Within r²SCAN, intermetallic La3Ni2RhSn3 [P-62m] is found to have a 400–700 nm absorption cross section per volume of a sphere in water in the small-particle limit of 12 μm²/μm³ and a 700–1350 nm absorption cross section per volume of a sphere in water in the small-particle limit of 3.9 μm²/μm³.
intermetallic Ca3Au4Zn7 [C2/m] was studied in r²SCAN, where its 400–700 nm absorption cross section per volume of a sphere in water in the small-particle limit equals 20 μm²/μm³ and its 700–1350 nm absorption cross section per volume of a sphere in water in the small-particle limit equals 3.2 μm²/μm³.
Y10Ge3Sb3 [P-62m] was studied in r²SCAN, where its 400–700 nm absorption cross section per volume of a sphere in water in the small-particle limit equals 15 μm²/μm³ and its 700–1350 nm absorption cross section per volume of a sphere in water in the small-particle limit equals 6.1 μm²/μm³.
Within r²SCAN, intermetallic TiPd2Cu [Pmmn] is found to have a 400–700 nm absorption cross section per volume of a sphere in water in the small-particle limit of 11 μm²/μm³ and a 700–1350 nm absorption cross section per volume of a sphere in water in the small-particle limit of 4.1 μm²/μm³.
SnAs2Po4 [R-3m] was studied in r²SCAN+rVV10, where its 400–700 nm absorption cross section per volume of a sphere in water in the small-particle limit equals 5.3 μm²/μm³ and its 700–1350 nm absorption cross section per volume of a sphere in water in the small-particle limit equals 1.3 μm²/μm³.
Within r²SCAN, intermetallic Nb5Pd [Cmmm] is found to have a 400–700 nm absorption cross section per volume of a sphere in water in the small-particle limit of 12 μm²/μm³ and a 700–1350 nm absorption cross section per volume of a sphere in water in the small-particle limit of 2.6 μm²/μm³.
Within r²SCAN, VMoGaC (vanadium molybdenum gallium carbide) [P-3m1] is found to have a 400–700 nm absorption cross section per volume of a sphere in water in the small-particle limit of 12 μm²/μm³ and a 700–1350 nm absorption cross section per volume of a sphere in water in the small-particle limit of 5.0 μm²/μm³.
Within r²SCAN, Ni9SnSi2 (nickel tin silicide) [P4/mmm] is found to have a 400–700 nm absorption cross section per volume of a sphere in water in the small-particle limit of 19 μm²/μm³ and a 700–1350 nm absorption cross section per volume of a sphere in water in the small-particle limit of 2.5 μm²/μm³.
HfTiCu2Sn4 [P4mm] was studied in r²SCAN, where its 400–700 nm absorption cross section per volume of a sphere in water in the small-particle limit equals 11 μm²/μm³ and its 700–1350 nm absorption cross section per volume of a sphere in water in the small-particle limit equals 4.4 μm²/μm³.
intermetallic ScZnIn [P63mc] was studied in r²SCAN, where its 400–700 nm absorption cross section per volume of a sphere in water in the small-particle limit equals 15 μm²/μm³ and its 700–1350 nm absorption cross section per volume of a sphere in water in the small-particle limit equals 3.4 μm²/μm³.
intermetallic Ca7Mg [I4/mmm] was studied in r²SCAN, where its 400–700 nm absorption cross section per volume of a sphere in water in the small-particle limit equals 77 μm²/μm³ and its 700–1350 nm absorption cross section per volume of a sphere in water in the small-particle limit equals 5.3 μm²/μm³.
intermetallic ScMg8Pd6 [R-3] was studied in r²SCAN, where its 400–700 nm absorption cross section per volume of a sphere in water in the small-particle limit equals 27 μm²/μm³ and its 700–1350 nm absorption cross section per volume of a sphere in water in the small-particle limit equals 3.8 μm²/μm³.
intermetallic HfNiRhAu [Pmmm] was studied in r²SCAN, where its 400–700 nm absorption cross section per volume of a sphere in water in the small-particle limit equals 7.4 μm²/μm³ and its 700–1350 nm absorption cross section per volume of a sphere in water in the small-particle limit equals 1.7 μm²/μm³.
La6PSe3S2 [C2/m] was studied in r²SCAN+rVV10, where its 400–700 nm absorption cross section per volume of a sphere in water in the small-particle limit equals 21 μm²/μm³ and its 700–1350 nm absorption cross section per volume of a sphere in water in the small-particle limit equals 25 μm²/μm³.
Within r²SCAN, Sr2Cu3AgAs4 [P-4m2] is found to have a 400–700 nm absorption cross section per volume of a sphere in water in the small-particle limit of 17 μm²/μm³ and a 700–1350 nm absorption cross section per volume of a sphere in water in the small-particle limit of 11 μm²/μm³.
Fe4Co2GeSi [P-4m2] was studied in r²SCAN, where its 400–700 nm absorption cross section per volume of a sphere in water in the small-particle limit equals 14 μm²/μm³ and its 700–1350 nm absorption cross section per volume of a sphere in water in the small-particle limit equals 5.6 μm²/μm³.
Within r²SCAN, intermetallic V3WMo8 [Immm] is found to have a 400–700 nm absorption cross section per volume of a sphere in water in the small-particle limit of 9.9 μm²/μm³ and a 700–1350 nm absorption cross section per volume of a sphere in water in the small-particle limit of 3.8 μm²/μm³.
Within r²SCAN, CaPdP (calcium palladium phosphide) [P-6m2] is found to have a 400–700 nm absorption cross section per volume of a sphere in water in the small-particle limit of 26 μm²/μm³ and a 700–1350 nm absorption cross section per volume of a sphere in water in the small-particle limit of 6.8 μm²/μm³.
Hf3Zr2Ge3 (hafnium zirconium germanide) [P63/mcm] was studied in r²SCAN, where its 400–700 nm absorption cross section per volume of a sphere in water in the small-particle limit equals 13 μm²/μm³ and its 700–1350 nm absorption cross section per volume of a sphere in water in the small-particle limit equals 5.1 μm²/μm³.
Within r²SCAN, intermetallic Ta4Nb2W3 [P-3m1] is found to have a 400–700 nm absorption cross section per volume of a sphere in water in the small-particle limit of 13 μm²/μm³ and a 700–1350 nm absorption cross section per volume of a sphere in water in the small-particle limit of 5.6 μm²/μm³.
Within r²SCAN, intermetallic ScMgAl [P63/mmc] is found to have a 400–700 nm absorption cross section per volume of a sphere in water in the small-particle limit of 14 μm²/μm³ and a 700–1350 nm absorption cross section per volume of a sphere in water in the small-particle limit of 4.3 μm²/μm³.
Ba2Ag3ZnSn4 [P-4m2] was studied in r²SCAN, where its 400–700 nm absorption cross section per volume of a sphere in water in the small-particle limit equals 19 μm²/μm³ and its 700–1350 nm absorption cross section per volume of a sphere in water in the small-particle limit equals 8.7 μm²/μm³.
HfRhSi2 (hafnium rhodium silicide) [Cmcm] was studied in r²SCAN, where its 400–700 nm absorption cross section per volume of a sphere in water in the small-particle limit equals 16 μm²/μm³ and its 700–1350 nm absorption cross section per volume of a sphere in water in the small-particle limit equals 5.6 μm²/μm³.
Within r²SCAN+rVV10, La3Y2Se6 (lanthanum yttrium selenide) [R-3m] is found to have a 400–700 nm absorption cross section per volume of a sphere in water in the small-particle limit of 10 μm²/μm³ and a 700–1350 nm absorption cross section per volume of a sphere in water in the small-particle limit of 24 μm²/μm³.